crystal; case; functional; remark; result
anatase TiO2:Lu,H (1 Lu replacing Ti, 1 interstitial H, 8-formula-unit cell); lowest-energy configuration found, zero stress, space group Cm, ideal anatase axes with a ≤ b; PBEsol on r2SCAN+rVV10 geometries; this method missed its lab check; "high-frequency dielectric constant along a 5.96; electronic dielectric constant ε∞ along b 6.26; cc component of the high-frequency dielectric tensor ε∞ 5.67"
amorphous Ga-Zn oxide (Ga:Zn = 1:1); "O atom (bonded to 2 Ga and 1 Zn; 3.52 Å from the defect) at an O vacancy holding one H (charge +1; as H on metal; the missing O was bonded to 2 Ga and 1 Zn; nearest metals Zn at 1.9 Å, Ga at 2.1 Å, Ga at 2.2 Å, Ga at 3.2 Å and Zn at 3.2 Å)"; LAK on r2SCAN geometries; "such values missed their lab check; a learned potential made the glass"; nuclear quadrupole coupling constant C_Q of ¹⁷O 4.71 MHz
amorphous form of In2O3; "In atom (neighbours O at 2.08, 2.08, 2.21 and 2.37 Å; nearest metal In at 3.06 Å; 2.01 Å from the defect) with the most spin in its sphere at an O vacancy (charge +1; the missing O was bonded to 4 In; nearest metals In at 2.0 Å, In at 2.3 Å, In at 2.4 Å, In at 2.8 Å and In at 4.0 Å)"; r2SCAN; "not checked against measurements; a learned potential made the glass; it may ionize in a larger cell; this method's Ga and In couplings were 30 to 70% too small in two measured radicals; the isotropic part lacks core polarization; this form is never the stable one in HSE06"; "isotropic hyperfine constant A_iso of ¹¹⁵In 3306 MHz; weakest principal hyperfine coupling to the indium-115 nucleus 3237 MHz; principal value of A(¹¹⁵In) with the second-largest magnitude 3242 MHz; largest-magnitude principal value of the ¹¹⁵In hyperfine tensor 3439 MHz"
a shorted capacitor of tetragonal (P4mm) PbTiO3 (001) between SrO-ended SrRuO3(001) electrodes; 17 cation planes thick, ending in TiO2, at -1% biaxial strain, cubic perovskite SrRuO3 strained to fit the film, abrupt single-domain model; r2SCAN+rVV10; "not checked against measurements; carriers spilled into the film in r2SCAN+rVV10, so barriers and fields reflect a pinned band edge, not the interface"; normalized out-of-plane polarization P/P_bulk in the middle of the film 55 %